| Crystal | Symmetry | Functional | Remark | Mean electron mass [electron masses] |
|---|---|---|---|---|
| Mg4Cd2TeSe5 | P1 | mTASK | - | 0.31 |
| ScBi3As4O16 | P2 | r2SCAN meta-GGA | doubtful: two programs disagree under PBEsol | 1.13 |
| Hf2PtS6 | P-3m1 | TASK | - | 0.62 |
| LiAlSe2 | P-3m1 | TASK | - | 0.39 |
| KSeO2Cl | P21/m | HSE06 hybrid DFT | - | 0.55 |
| AsAt3 | R-3 | r²SCAN+D3(BJ) | doubtful | 0.31 |
| ordered GaTe0.5S0.5 | R3m | LDA+SOC | - | 0.34 |
| Al3BAs2P2 | Fmm2 | r2SCAN meta-GGA | - | 0.34 |
| BaCaGe2O6 | Fm-3m | SCAN | - | 0.13 |
| TlRbHgTe | F-43m | WC | - | 0.42 |
| AgIn5S4Se4 | P-42m | r2SCAN meta-GGA | - | 0.17 |
| Pb4CdTe5 | I4/m | r2SCAN meta-GGA | doubtful: the gap is so narrow that the bands may be inverted | 0.17 |
| CsZnCdBO3Cl2 | R3 | LDA+U | - | 0.51 |
| InAlSSe | Pm | r²SCAN+D3(BJ) | doubtful | 0.52 |
| Li2PbSSe2 | Cmc21 | DFT (PBEsol) | - | 0.64 |
| RbAuSeSO8 | P1 | mBEEF | doubtful | 4.25 |
| LiAg3I4 | I-42m | TM | - | 0.25 |
| SrGe2Br5Cl | Cm | DFT-LDA | - | 0.64 |
| BeCd4S5 | I-4 | N12 | - | 0.19 |
| LuScIn2N4 | P2/m | mBJ | - | 0.39 |
| MgCd2HgTe4 | Amm2 | DFT (PBEsol) | - | 0.04 |
| ZnCd4SSeTe3 | Cm | DFT (PBEsol) | - | 0.06 |
| RbKTe | P4/nmm | DFT (PBEsol) | - | 0.25 |
| Mg5O2Te3 | I-4m2 | DFT-LDA | - | 0.18 |
| Cs2Li4Br3Cl3 | I222 | DFT-LDA | - | 0.38 |
| Ba3Sr3As2PBr3 | Cm | DFT (PBEsol) | doubtful | 0.44 |
| Pb4SSeTe2 | R3m | rMS-RPBEl | - | 0.72 |
| BaSrAuP | F-43m | HSE06 hybrid DFT | - | 0.16 |
| CsLiZnO2 | P3m1 | PBEsol+D3 | - | 0.30 |
| Ag2GaInO4 | P-3m1 | DFT (PBEsol) | - | 0.30 |
| Y3ScS6 | Cm | DFT-LDA | doubtful | 0.60 |
| Mg6ZnO7 | R-3m | DFT (PBEsol) | - | 0.42 |